bare Cu(111), Mo(C6H6)2 adsorbed, 0.88 nm² cell by r2SCAN+rVV10 -> closest approach of the molecule's H to any surface Cu atom 2.61 Å, net Bader charge of the adsorbed molecule 0.31 e
bare Mo(110) slab, reaction C11H19O2* + H2 → Hthd + H* at a full inhibitor layer of 2,2,6,6-tetramethyl-3,5-heptanedione (enol) (bound by Hthd → C11H19O2* + ½ H2; 1.3 per nm²), lateral cell area: 1.54 nm² by optB88-vdW//r2SCAN+rVV10 (remark: r2SCAN+rVV10 missed its lab check on layers' densities and losses; a higher saddle may lie on the way) -> TS energy relative to separated reactants 0.84 eV, largest step barrier relative to a minimum on the path 1.43 eV
amorphous SiO2 with 4.1 OH/nm², MoO2Cl2 adsorbed on a full inhibitor layer of benzoic acid (bound by PhCOOH + OH* → C7H5O2* + H2O; 3.4 per nm²), lateral cell area: 1.45 nm² by r2SCAN+rVV10 (remark: not checked against measurements; one patch of a glass that a learned potential made; the slab has a lower form) -> molecular E_ads, negative for exothermic adsorption -0.48 eV
bare W(110) slab, reaction MoO2Cl2 → MoOCl2* + O* at a full inhibitor layer of butanethiol (bound by BuSH → C4H9S* + ½ H2; 6.1 per nm²), less one molecule per cell,, 1.48 nm² supercell, gas pressure 10 Pa by transition-state theory on rev-vdW-DF2//r2SCAN+rVV10 (remark: not checked against measurements; from a constrained structure, not a true saddle; the adsorbed precursor is ionized, so this holds only at about one per cell; the rate leaves out the wait in a deeper state, so may be far too fast; the reference layer relaxed to a lower form; the top may be a constrained point on the way into the layer; with estimated vibrations) -> Arrhenius parameter Ea for the rate constant from the adsorbed state at 400 °C 0.37 eV, log10(k/s⁻¹) from the adsorbed state at 400 °C 9.4
clean TiN (100) facet, reaction Ru(EtCp)2 → C14H17Ru* + H* (by C-H scission, on the surface's metal atoms; Ru(EtCp)2 = bis(ethylcyclopentadienyl)ruthenium) at a full inhibitor layer of phenylphosphonic acid (bound by PhPO3H2 → PC6H6O3* + ½ H2; 4.5 per nm²), lateral cell area: 1.78 nm² by rev-vdW-DF2//r2SCAN+rVV10 (remark: not checked against measurements; from a constrained structure, not a true saddle) -> TS energy relative to separated reactants 3.15 eV, inhibitor-induced shift in transition-state energy (inhibited minus uninhibited surface, each at its best site) 2.67 eV
bare Ru(0001) slab, reaction [C12H28NSi]* + HfCl4 → Cl* + [C12H28NSi]HfCl3* at a full inhibitor layer of (dimethylamino)dimethyl(octyl)silane (bound by SiMe2(nOct)(NMe2) → SiC12H28N* + ½ H2; 1.9 per nm²), 1.57 nm² supercell, gas pressure 10 Pa by transition-state theory on rev-vdW-DF2//r2SCAN+rVV10 (remark: not checked against measurements; an unconfirmed saddle; with estimated vibrations) -> log10(k/s⁻¹) from the adsorbed state at 250 °C 1.9
NH2/H-terminated Si(100)-(2×1) (one of each per dimer, all NH2 on the same side of the dimer row), reaction [C4H9S]* + MoO2Cl2 → Cl* + [C4H9S]MoO2Cl at a full inhibitor layer of butanethiol (bound by BuSH + NH2* → C4H9S* + NH3; 3.4 per nm²), lateral cell area: 1.18 nm² by r2SCAN+rVV10 (remark: not checked against measurements) -> energy of the adsorbed products relative to the separated reactants -0.53 eV, energy of the separated products relative to the separated reactants 0.22 eV
amorphous HfO2 with 6.7 OH per nm², reaction HfCl4 → HfCl4* (between the inhibitors) at a full inhibitor layer of pinacolborane (bound by HBpin + H* → BC6H12O2* + H2; 3.3 per nm²), less one molecule per cell,, 1.19 nm² cell by HSE06-D3(BJ)//r2SCAN+rVV10 (remark: not checked against measurements; one patch of a glass that a learned potential made; the top may be a constrained point on the way into the layer) -> TS energy relative to separated reactants -0.70 eV, reaction barrier from the adsorbed state 0.06 eV
OH-terminated disordered RuO2 layer on Ru(0001) at 3.8 OH/nm², modelling native ruthenium oxide, reaction [C4H9S]* + Hf(NMe2)4 → NMe2* + [C4H9S]Hf(NMe2)3 (Hf(NMe2)4 = tetrakis(dimethylamido)hafnium) at a full inhibitor layer of butanethiol (bound by BuSH + OH* → C4H9S* + H2O; 3.8 per nm²), 1.57 nm² supercell, gas pressure 10 Pa by transition-state theory on rev-vdW-DF2//r2SCAN+rVV10 (remark: not checked against measurements; from a constrained structure, not a true saddle; its electronic state is in doubt; one patch of a glass that a learned potential made; with estimated vibrations) -> Arrhenius parameter Ea for the rate constant from the adsorbed state at 250 °C 1.73 eV, log10(k/s⁻¹) from the adsorbed state at 250 °C -6.7, log10 of the reaction probability per surface collision at 250 °C -19.8
Ge(100)-2×1:H, with a single H on every dimer atom, SiCl4 adsorbed, lateral cell area: 1.28 nm² by transition-state theory on optB88-vdW//r2SCAN+rVV10 (remark: not checked against measurements) -> 150 °C rate constant for desorption as the intact molecule, as log10(k/s⁻¹) 11.9, 250 °C rate constant for desorption as the intact molecule, as log10(k/s⁻¹) 12.6, 350 °C rate constant for desorption as the intact molecule, as log10(k/s⁻¹) 13.1
a-WO3 with 4.1 OH/nm² (W native oxide model), reaction O-H* + Si(nPr)(OMe)3 → O-Si(nPr)(OMe)2* + MeOH (Si(nPr)(OMe)3 = trimethoxy(propyl)silane), 1.46 nm² supercell, gas pressure 10 Pa by transition-state theory on rev-vdW-DF2//r2SCAN+rVV10 (remark: this method missed its lab check on sticking probabilities; a higher saddle may lie on the way; an approximate top, which may be no true saddle; one patch of a glass that a learned potential made; with estimated vibrations) -> Arrhenius parameter Ea for the rate constant from the adsorbed state at 250 °C 0.76 eV, log10(k/s⁻¹) from the adsorbed state at 250 °C 3.9, lg(k_rev/s⁻¹), T = 250 °C 0.4, log10 of the reaction probability per surface collision at 250 °C -6.1
bare Co(0001) slab, reaction [C2H3O2]* + CoCp2 → C5H5* + [C2H3O2]Co(C5H5)* (CoCp2 = bis(cyclopentadienyl)cobalt) at a full inhibitor layer of acetic acid (bound by AcOH → C2H3O2* + ½ H2; 6.8 per nm²), less one molecule per cell,, 1.47 nm² supercell, gas pressure 10 Pa by transition-state theory on r2SCAN+rVV10 (remark: not checked against measurements; an unconfirmed saddle; its electronic state is in doubt; with estimated vibrations) -> log10 of the pre-exponential factor for the reaction from the adsorbed state in s⁻¹ at 250 °C 11.2, log10(k/s⁻¹) from the adsorbed state at 250 °C 1.4
amorphous Si3N4 with 4.3 NH2 and 4.3 NH per nm², bis(N,N'-diisopropylacetamidinato)cobalt adsorbed, 2.33 nm² cell by HSE06-D3(BJ)//r2SCAN+rVV10 (remark: not checked against measurements; one patch of a glass that a learned potential made; the slab has a lower form) -> molecular E_ads, negative for exothermic adsorption -1.39 eV
amorphous MoO3 surface bearing 4.1 OH groups per square nanometer, a model of the native oxide on Mo metal, reaction Mo(C6H6)2 → Mo(C6H6)* + C6H6, lateral cell area: 1.46 nm² by r2SCAN+rVV10 (remark: this method missed its lab check on barriers; a higher saddle may lie on the way; a lower path may exist; from a constrained structure, not a true saddle; its electronic state is in doubt; one patch of a glass that a learned potential made; other bonds change too; the path was followed in a higher electronic state) -> reaction barrier from the adsorbed state 1.31 eV
a-Al2O3 surface covered with fluorine at 7.2 atoms/nm², reaction [C6H7N]* + MoCl5 → [C6H7N]·MoCl5 at a full inhibitor layer of aniline (bound by aniline → aniline*; 0.9 per nm²), lateral cell area: 1.11 nm² by optB88-vdW//r2SCAN+rVV10 (remark: not checked against measurements; one patch of a glass that a learned potential made; the slab has a lower form) -> TS energy relative to separated reactants 0.14 eV, reaction barrier from the adsorbed state 1.21 eV, energy of the adsorbed products relative to the separated reactants -0.63 eV, energy of the separated products relative to the separated reactants 1.08 eV
native cobalt oxide, modelled as wurtzite CoO(0001) with 5.7 bridging OH/nm², reaction [C4H9S]* + Ru(tmm)(CO)3 → [C4H9S]Ru(tmm)(CO)2* + CO (Ru(tmm)(CO)3 = tricarbonyl(trimethylenemethane)ruthenium) at a full inhibitor layer of butanethiol (bound by BuSH + OH* → C4H9S* + H2O; 5.7 per nm²), less one molecule per cell,, 1.40 nm² supercell, gas pressure 10 Pa by transition-state theory on rev-vdW-DF2//r2SCAN+rVV10 (remark: not checked against measurements; from a constrained structure, not a true saddle; this method nearly closes the oxide's gap; with estimated vibrations) -> log10(k/s⁻¹) from the adsorbed state at 250 °C -30.0
bare Rh(111) slab, reaction Ru(tmm)(CO)3 → C7H5O3Ru* + H* (by C-H scission; Ru(tmm)(CO)3 = tricarbonyl(trimethylenemethane)ruthenium) at a full inhibitor layer of aniline (bound by aniline → C6H6N* + ½ H2; 3.0 per nm²), less one molecule per cell,, 0.99 nm² supercell, gas pressure 10 Pa by transition-state theory on r2SCAN+rVV10 (remark: not checked against measurements; assumes that the H is carried off; r2SCAN+rVV10's magnetism here may be an artefact; with estimated vibrations) -> log10(net TOF / s⁻¹) at 150 °C, without competing reactions 1.3, log10(net TOF / s⁻¹) at 250 °C, without competing reactions 0.6, log10(net TOF / s⁻¹) at 350 °C, without competing reactions 0.1
bare NiSi(010) surface, indexed in Pnma with b as the shortest axis, reaction Hf(NEtMe)4 → C12H31HfN4* + H* (by C-H scission; Hf(NEtMe)4 = tetrakis(ethylmethylamido)hafnium), lateral cell area: 2.26 nm² by RPBE//r2SCAN+rVV10 (remark: r2SCAN+rVV10 missed its lab check on barriers; the slab has a lower form) -> reaction barrier from the adsorbed state 1.10 eV, TS energy relative to separated reactants 2.03 eV